Simulation summary

Compound & Case & Functional & Remark & Result \\
\hline
beta-Si3N4 (0001) (clean surface) & surface N atom (bonded to H and 2 Si; 0.3 Å below the adsorbate-free surface's top heavy atom) beside reacted SiMe3Cl (split into C3H8Si (on N and Si), H (on N) and Cl (on Si)), at a coverage of 0.67/nm² & r2SCAN+rVV10 & the surface is metastable, as it has a lower form; other products may be lower & length of the N–H bond 1.02 Å; minimum bond distance r_min(N–Si) 1.67 Å; maximum N–Si bond length 1.76 Å \\
(NH2 + H)/AlN(10-10) (one Al-NH2 bond per top Al, one N-H bond per top N) & surface N atom (bonded to 2 H and Al, and to Al of the adsorbate; donating 2 H bonds to N; level with the adsorbate-free surface's top heavy atom) beside the adsorbed product of the step N-H* + AlCl3 → N-AlCl2* + HCl, at a coverage of 1.08/nm² & r2SCAN+rVV10 & the product may have lower forms & length of the N–H bond 1.03 Å; length of the N–Al bond 1.89 Å; substrate–adsorbate bond distance d(N–Al) 1.90 Å; shortest donated H···N hydrogen-bond length 2.13 Å \\